Calculated properties

InGaZnO<sub>4</sub> quenched into the amorphous state at 270 K ps⁻¹, Zn atom (bonded to 5 O; to 4 O without the defect; 2.45 Å from the defect) at interstitial H (charge -1; as a hydroxyl; nearest metals Zn at 2.4 Å, Zn at 2.4 Å, In at 2.5 Å, Ga at 2.6 Å and In at 2.6 Å) by r2SCAN (remark: not checked against measurements; a learned potential made the glass; metals trap two of the electrons, and in HSE06 such forms are almost never as stable as charge +1; without the cell's charged background, about 0.2 eV higher per unit of positive charge; with the core hole its sign may differ) -> ΔE<sub>B</sub>(Zn 1s, initial state) with respect to the pristine-film Zn average -0.40 eV, defect-induced initial-state shift in the Zn 1s binding energy of the same atom -0.27 eV